{"compound": "Mo at the Σ11 [1-10] symmetric tilt grain boundary with (113) boundary plane in fcc Cu", "system": "substituting for Cu, 4.72 solute atoms per nm²", "method": "r²SCAN + Landauer transport", "remark": "this method missed its lab check on pure metals' clean boundaries; what a magnetic solute adds depends strongly on the functional; the functionals differ on the solute's moment; may not be converged", "segregation-induced change in GB specific resistance [fΩ m²]": 1.01, "RA product [fΩ m²]": 1.08, "mean electron reflection probability [%]": 55.1, "Landauer conductance per unit cross-sectional area [×10¹⁵ S/m²]": 0.5102}
{"compound": "bcc Mo Σ5 (310)[001] symmetrical tilt grain boundary containing F", "system": "interstitial, 3.19 solute atoms per nm²", "method": "r²SCAN + Landauer transport", "remark": "this method missed its lab check on pure metals' clean boundaries", "segregation-induced change in GB specific resistance [fΩ m²]": 0.341, "RA product [fΩ m²]": 1.01, "mean electron reflection probability [%]": 55.3, "Landauer conductance per unit cross-sectional area [×10¹⁵ S/m²]": 0.5490}
{"compound": "Co at the Σ11 [1-10] symmetric tilt grain boundary with (113) boundary plane in fcc Rh", "system": "substituting for Rh, 1.19 solute atoms per nm²", "method": "LDA + Landauer transport", "remark": "the same calculation in r2SCAN missed its lab check on pure metals' clean boundaries; what a magnetic solute adds depends strongly on the functional; may not be converged", "segregation-induced change in GB specific resistance [fΩ m²]": 0.019, "RA product [fΩ m²]": 0.220, "mean electron reflection probability [%]": 34.0, "Landauer conductance per unit cross-sectional area [×10¹⁵ S/m²]": 1.551}
{"compound": "interstitial F at the (110) twin boundary in MnP-type NiSi", "system": "1.47 solute atoms per nm²", "method": "r²SCAN + Landauer transport", "remark": "this method missed its lab check on pure metals' clean boundaries", "segregation-induced change in GB specific resistance [fΩ m²]": 0.45, "RA product [fΩ m²]": 1.62, "mean electron reflection probability [%]": 49.5, "Landauer conductance per unit cross-sectional area [×10¹⁵ S/m²]": 0.3056}
{"compound": "W at the Σ11 [1-10] symmetric tilt grain boundary with (113) boundary plane in fcc Ir", "system": "substituting for Ir, 2.72 solute atoms per nm²", "method": "PBEsol + Landauer transport", "remark": "the same calculation in r2SCAN missed its lab check on pure metals' clean boundaries; may not be converged", "segregation-induced change in GB specific resistance [fΩ m²]": 0.123, "RA product [fΩ m²]": 0.402, "mean electron reflection probability [%]": 45.2, "Landauer conductance per unit cross-sectional area [×10¹⁵ S/m²]": 1.124}
{"compound": "Al at the (10-12)[1-210] symmetric tilt grain boundary in hcp Ru", "system": "substituting for Ru, 1.46 solute atoms per nm²", "method": "r²SCAN + Landauer transport", "remark": "this method missed its lab check on pure metals' clean boundaries; may not be converged", "segregation-induced change in GB specific resistance [fΩ m²]": 0.016, "RA product [fΩ m²]": 0.561, "mean electron reflection probability [%]": 49.4, "Landauer conductance per unit cross-sectional area [×10¹⁵ S/m²]": 0.8816}
{"compound": "interstitial C at the Σ3 (112)[1-10] symmetric tilt grain boundary in CsCl-type NiAl", "system": "1.24 solute atoms per nm²", "method": "r²SCAN + Landauer transport", "remark": "this method missed its lab check on pure metals' clean boundaries", "segregation-induced change in GB specific resistance [fΩ m²]": 0.088, "RA product [fΩ m²]": 0.378, "mean electron reflection probability [%]": 28.3, "Landauer conductance per unit cross-sectional area [×10¹⁵ S/m²]": 0.7504}
{"compound": "Mo substituting for Al at the Σ5 (210)[001] symmetric tilt grain boundary in L12 Al3Sc", "system": "2.68 solute atoms per nm²", "method": "PBEsol + Landauer transport", "remark": "the same calculation in r2SCAN missed its lab check on pure metals' clean boundaries; may not be converged", "segregation-induced change in GB specific resistance [fΩ m²]": 1.22, "RA product [fΩ m²]": 2.70, "mean electron reflection probability [%]": 60.9, "Landauer conductance per unit cross-sectional area [×10¹⁵ S/m²]": 0.2260}
{"compound": "cobalt on the Al sublattice at the Σ3 (111)[1-10] symmetric tilt grain boundary in RuAl with the CsCl structure", "system": "6.49 solute atoms per nm²", "method": "LDA + Landauer transport", "remark": "the same calculation in r2SCAN missed its lab check on pure metals' clean boundaries; what a magnetic solute adds depends strongly on the functional; may not be converged; its magnetic state is unsure", "segregation-induced change in GB specific resistance [fΩ m²]": 0.66, "RA product [fΩ m²]": 2.15, "mean electron reflection probability [%]": 74.8, "Landauer conductance per unit cross-sectional area [×10¹⁵ S/m²]": 0.3475}
{"compound": "C substituting for Si at the Σ5 (310)[001] symmetric tilt grain boundary in fluorite CoSi2", "system": "1.12 solute atoms per nm²", "method": "LAK + Landauer transport", "remark": "the same calculation in r2SCAN missed its lab check on pure metals' clean boundaries; a lower structure may exist; may not be converged", "segregation-induced change in GB specific resistance [fΩ m²]": 0.51, "RA product [fΩ m²]": 2.99, "mean electron reflection probability [%]": 70.1, "Landauer conductance per unit cross-sectional area [×10¹⁵ S/m²]": 0.2349}
{"compound": "B solute at the bcc W Σ7 (321)[-111] STGB", "system": "interstitial, 2.66 solute atoms per nm²", "method": "PBEsol + SOC + Landauer transport", "remark": "the same calculation in r2SCAN missed its lab check on pure metals' clean boundaries; the solute changed the boundary's structure; may not be converged", "segregation-induced change in GB specific resistance [fΩ m²]": 0.19, "RA product [fΩ m²]": 1.47, "mean electron reflection probability [%]": 53.3, "Landauer conductance per unit cross-sectional area [×10¹⁵ S/m²]": 0.3626}
{"compound": "nickel replacing silicon at a (112)[1-10] symmetrical tilt boundary in C11b MoSi2", "system": "1.22 solute atoms per nm²", "method": "LAK + Landauer transport", "remark": "the same calculation in r2SCAN missed its lab check on pure metals' clean boundaries; may not be converged; sensitive to the cell, as the crystal has few channels", "segregation-induced change in GB specific resistance [fΩ m²]": 47.4, "RA product [fΩ m²]": 63.8, "mean electron reflection probability [%]": 88.1, "Landauer conductance per unit cross-sectional area [×10¹⁵ S/m²]": 0.01381}